Compound	Symmetry	Functional	Result
La-Au-Zn compound LaAu₄Zn₉	I4/mcm, tetragonal	r2SCAN	Drude plasma frequency 3.95 eV; √⟨v_F²⟩ 5.12 ×10⁵ m/s; interconnect figure of merit ρλ 17.7 ×10⁻¹⁶ Ω m²; lowest Drude plasma frequency 3.87 eV; ħω_p (max) 3.98 eV; ρλ product along the best axis 17.6 ×10⁻¹⁶ Ω m²
Ce-Ni-Pb compound Ce₅NiPb₃	P6₃/mcm, hexagonal	r2SCAN	Drude plasma frequency 1.30 eV; √⟨v_F²⟩ 1.61 ×10⁵ m/s; interconnect figure of merit ρλ 54.4 ×10⁻¹⁶ Ω m²; lowest Drude plasma frequency 1.04 eV; ħω_p (max) 1.71 eV; ρλ product along the best axis 32.4 ×10⁻¹⁶ Ω m²
Cu3Ag	P4/mmm	r2SCAN	Drude plasma frequency 8.32 eV; √⟨v_F²⟩ 11.1 ×10⁵ m/s; interconnect figure of merit ρλ 8.16 ×10⁻¹⁶ Ω m²; lowest Drude plasma frequency 8.08 eV; ħω_p (max) 8.78 eV; ρλ product along the best axis 8.07 ×10⁻¹⁶ Ω m²
RbYbGaTe₃ (rubidium ytterbium gallium telluride)	Cmcm, orthorhombic	r2SCAN+rVV10	Drude plasma frequency 1.48 eV; √⟨v_F²⟩ 1.85 ×10⁵ m/s; interconnect figure of merit ρλ 82.0 ×10⁻¹⁶ Ω m²; lowest Drude plasma frequency 0.33 eV; ħω_p (max) 2.34 eV; ρλ product along the best axis 34.3 ×10⁻¹⁶ Ω m²
LaRh₃GaB (lanthanum rhodium gallium boride)	Cmcm, orthorhombic	r2SCAN	Drude plasma frequency 1.62 eV; √⟨v_F²⟩ 3.37 ×10⁵ m/s; interconnect figure of merit ρλ 67.5 ×10⁻¹⁶ Ω m²; lowest Drude plasma frequency 1.35 eV; ħω_p (max) 1.95 eV; ρλ product along the best axis 46.7 ×10⁻¹⁶ Ω m²
CaIr₃Si₂ (calcium iridium silicide)	P6/mmm, hexagonal	r2SCAN	Drude plasma frequency 6.37 eV; √⟨v_F²⟩ 8.62 ×10⁵ m/s; interconnect figure of merit ρλ 11.2 ×10⁻¹⁶ Ω m²; lowest Drude plasma frequency 3.52 eV; ħω_p (max) 9.84 eV; ρλ product along the best axis 5.07 ×10⁻¹⁶ Ω m²
Y2Ag	Cmcm	r2SCAN	Drude plasma frequency 3.25 eV; √⟨v_F²⟩ 3.49 ×10⁵ m/s; interconnect figure of merit ρλ 17.2 ×10⁻¹⁶ Ω m²; lowest Drude plasma frequency 2.33 eV; ħω_p (max) 3.80 eV; ρλ product along the best axis 11.5 ×10⁻¹⁶ Ω m²
Rh-Zr-Al compound Rh₂ZrAl	Fm-3m, cubic	r2SCAN	Drude plasma frequency 4.34 eV; √⟨v_F²⟩ 3.56 ×10⁵ m/s; interconnect figure of merit ρλ 10.7 ×10⁻¹⁶ Ω m²
Mg6Pd5Bi	Immm	r2SCAN	Drude plasma frequency 5.17 eV; √⟨v_F²⟩ 7.61 ×10⁵ m/s; interconnect figure of merit ρλ 14.6 ×10⁻¹⁶ Ω m²; lowest Drude plasma frequency 4.83 eV; ħω_p (max) 5.47 eV; ρλ product along the best axis 13.3 ×10⁻¹⁶ Ω m²
Sc-Ru-Zn compound Sc₈RuZn₂	C2/m, monoclinic	r2SCAN	Drude plasma frequency 1.82 eV; √⟨v_F²⟩ 2.22 ×10⁵ m/s; interconnect figure of merit ρλ 35.2 ×10⁻¹⁶ Ω m²; lowest Drude plasma frequency 1.59 eV; ħω_p (max) 1.94 eV; ρλ product along the best axis 30.3 ×10⁻¹⁶ Ω m²
Sr₃ZnAl₃Ge₂ (strontium zinc aluminum germanide)	P-62m, hexagonal	r2SCAN	Drude plasma frequency 2.94 eV; √⟨v_F²⟩ 4.63 ×10⁵ m/s; interconnect figure of merit ρλ 28.9 ×10⁻¹⁶ Ω m²; lowest Drude plasma frequency 2.82 eV; ħω_p (max) 3.16 eV; ρλ product along the best axis 24.8 ×10⁻¹⁶ Ω m²
RbAu3Tl4	P4/mmm	r2SCAN	Drude plasma frequency 4.84 eV; √⟨v_F²⟩ 7.98 ×10⁵ m/s; interconnect figure of merit ρλ 17.7 ×10⁻¹⁶ Ω m²; lowest Drude plasma frequency 3.66 eV; ħω_p (max) 5.33 eV; ρλ product along the best axis 14.8 ×10⁻¹⁶ Ω m²
MgAu₆Ge₂ (magnesium gold germanide)	C2/m, monoclinic	r2SCAN	Drude plasma frequency 5.67 eV; √⟨v_F²⟩ 9.10 ×10⁵ m/s; interconnect figure of merit ρλ 14.6 ×10⁻¹⁶ Ω m²; lowest Drude plasma frequency 5.50 eV; ħω_p (max) 5.95 eV; ρλ product along the best axis 13.2 ×10⁻¹⁶ Ω m²
Zr₈C₃As₂N₃	P-3m1, trigonal	r2SCAN	Drude plasma frequency 2.84 eV; √⟨v_F²⟩ 4.61 ×10⁵ m/s; interconnect figure of merit ρλ 29.3 ×10⁻¹⁶ Ω m²; lowest Drude plasma frequency 1.44 eV; ħω_p (max) 3.33 eV; ρλ product along the best axis 21.6 ×10⁻¹⁶ Ω m²
Fe₄GaGe₃ (iron gallium germanide)	R3, rhombohedral	r2SCAN	Drude plasma frequency 2.64 eV; √⟨v_F²⟩ 2.82 ×10⁵ m/s; interconnect figure of merit ρλ 23.8 ×10⁻¹⁶ Ω m²; lowest Drude plasma frequency 2.32 eV; ħω_p (max) 2.79 eV; ρλ product along the best axis 21.7 ×10⁻¹⁶ Ω m²
Co₄AlS₈ (cobalt aluminum sulfide)	F-43m, cubic	r2SCAN	Drude plasma frequency 1.07 eV; √⟨v_F²⟩ 1.04 ×10⁵ m/s; interconnect figure of merit ρλ 49.5 ×10⁻¹⁶ Ω m²; charge-current spin polarization Pj -95 %
YHfCo2	P4/mmm	r2SCAN	Drude plasma frequency 4.60 eV; √⟨v_F²⟩ 5.86 ×10⁵ m/s; interconnect figure of merit ρλ 13.9 ×10⁻¹⁶ Ω m²; lowest Drude plasma frequency 4.59 eV; ħω_p (max) 4.64 eV; ρλ product along the best axis 13.8 ×10⁻¹⁶ Ω m²
La₂Zn₃GaGe₄ (lanthanum zinc gallium germanide)	P-4m2, tetragonal	r2SCAN	Drude plasma frequency 5.01 eV; √⟨v_F²⟩ 7.74 ×10⁵ m/s; interconnect figure of merit ρλ 17.6 ×10⁻¹⁶ Ω m²; lowest Drude plasma frequency 1.87 eV; ħω_p (max) 6.00 eV; ρλ product along the best axis 12.8 ×10⁻¹⁶ Ω m²
Ba-Sr-Mg compound BaSr₃Mg	C2/m, monoclinic	r2SCAN	Drude plasma frequency 1.87 eV; √⟨v_F²⟩ 2.71 ×10⁵ m/s; interconnect figure of merit ρλ 41.2 ×10⁻¹⁶ Ω m²; lowest Drude plasma frequency 1.50 eV; ħω_p (max) 2.11 eV; ρλ product along the best axis 33.6 ×10⁻¹⁶ Ω m²
MgSnSb	P21/m	r2SCAN+rVV10	Drude plasma frequency 4.87 eV; √⟨v_F²⟩ 10.1 ×10⁵ m/s; interconnect figure of merit ρλ 22.6 ×10⁻¹⁶ Ω m²; lowest Drude plasma frequency 1.88 eV; ħω_p (max) 6.35 eV; ρλ product along the best axis 13.6 ×10⁻¹⁶ Ω m²
La2Ir3ZnSn4	P-4m2	r2SCAN	Drude plasma frequency 3.82 eV; √⟨v_F²⟩ 4.66 ×10⁵ m/s; interconnect figure of merit ρλ 16.7 ×10⁻¹⁶ Ω m²; lowest Drude plasma frequency 2.03 eV; ħω_p (max) 4.46 eV; ρλ product along the best axis 12.7 ×10⁻¹⁶ Ω m²
BaRh₃B₂ (barium rhodium boride)	P6/mmm, hexagonal	r2SCAN	Drude plasma frequency 3.69 eV; √⟨v_F²⟩ 5.11 ×10⁵ m/s; interconnect figure of merit ρλ 20.0 ×10⁻¹⁶ Ω m²; lowest Drude plasma frequency 3.21 eV; ħω_p (max) 4.49 eV; ρλ product along the best axis 14.0 ×10⁻¹⁶ Ω m²
Sc2TaB6	P6/mmm	r2SCAN	Drude plasma frequency 5.08 eV; √⟨v_F²⟩ 7.51 ×10⁵ m/s; interconnect figure of merit ρλ 14.5 ×10⁻¹⁶ Ω m²; lowest Drude plasma frequency 5.04 eV; ħω_p (max) 5.10 eV; ρλ product along the best axis 14.2 ×10⁻¹⁶ Ω m²
Mn-Au compound MnAu₂	Cmcm, orthorhombic	r2SCAN	Drude plasma frequency 4.55 eV; √⟨v_F²⟩ 6.60 ×10⁵ m/s; interconnect figure of merit ρλ 16.8 ×10⁻¹⁶ Ω m²; lowest Drude plasma frequency 4.01 eV; ħω_p (max) 5.00 eV; ρλ product along the best axis 14.3 ×10⁻¹⁶ Ω m²
Ba₄AgInO (barium silver indium oxide)	Cmcm, orthorhombic	r2SCAN	Drude plasma frequency 2.13 eV; √⟨v_F²⟩ 2.86 ×10⁵ m/s; interconnect figure of merit ρλ 35.2 ×10⁻¹⁶ Ω m²; lowest Drude plasma frequency 1.54 eV; ħω_p (max) 2.68 eV; ρλ product along the best axis 23.5 ×10⁻¹⁶ Ω m²
SnBiAs₂ (tin bismuth arsenide)	R3m, rhombohedral	r2SCAN+rVV10	Drude plasma frequency 4.86 eV; √⟨v_F²⟩ 6.97 ×10⁵ m/s; interconnect figure of merit ρλ 15.3 ×10⁻¹⁶ Ω m²; lowest Drude plasma frequency 4.28 eV; ħω_p (max) 5.86 eV; ρλ product along the best axis 10.5 ×10⁻¹⁶ Ω m²
EuZnSb₂ (europium zinc antimonide)	P4/nmm, tetragonal	r2SCAN+rVV10	Drude plasma frequency 2.22 eV; √⟨v_F²⟩ 3.29 ×10⁵ m/s; interconnect figure of merit ρλ 47.1 ×10⁻¹⁶ Ω m²; lowest Drude plasma frequency 0.56 eV; ħω_p (max) 2.69 eV; ρλ product along the best axis 33.1 ×10⁻¹⁶ Ω m²
La-Cu-In compound La₁₂Cu₅In	Immm, orthorhombic	r2SCAN	Drude plasma frequency 1.87 eV; √⟨v_F²⟩ 1.94 ×10⁵ m/s; interconnect figure of merit ρλ 29.8 ×10⁻¹⁶ Ω m²; lowest Drude plasma frequency 1.78 eV; ħω_p (max) 1.91 eV; ρλ product along the best axis 28.3 ×10⁻¹⁶ Ω m²
Ca-Rh-Ga compound Ca₂Rh₃Ga	R-3m, rhombohedral	r2SCAN	Drude plasma frequency 3.88 eV; √⟨v_F²⟩ 5.01 ×10⁵ m/s; interconnect figure of merit ρλ 17.1 ×10⁻¹⁶ Ω m²; lowest Drude plasma frequency 3.70 eV; ħω_p (max) 4.21 eV; ρλ product along the best axis 16.6 ×10⁻¹⁶ Ω m²
NiSe	R3m	r2SCAN	Drude plasma frequency 2.94 eV; √⟨v_F²⟩ 3.82 ×10⁵ m/s; interconnect figure of merit ρλ 23.4 ×10⁻¹⁶ Ω m²; lowest Drude plasma frequency 1.41 eV; ħω_p (max) 4.69 eV; ρλ product along the best axis 9.67 ×10⁻¹⁶ Ω m²
Ca-Ru-Ga compound Ca₂Ru₂Ga	Immm, orthorhombic	r2SCAN	Drude plasma frequency 4.70 eV; √⟨v_F²⟩ 6.68 ×10⁵ m/s; interconnect figure of merit ρλ 15.9 ×10⁻¹⁶ Ω m²; lowest Drude plasma frequency 2.00 eV; ħω_p (max) 6.06 eV; ρλ product along the best axis 9.92 ×10⁻¹⁶ Ω m²
CaRh2Al10	Cmcm	r2SCAN	Drude plasma frequency 2.85 eV; √⟨v_F²⟩ 5.70 ×10⁵ m/s; interconnect figure of merit ρλ 36.1 ×10⁻¹⁶ Ω m²; lowest Drude plasma frequency 2.59 eV; ħω_p (max) 3.00 eV; ρλ product along the best axis 34.6 ×10⁻¹⁶ Ω m²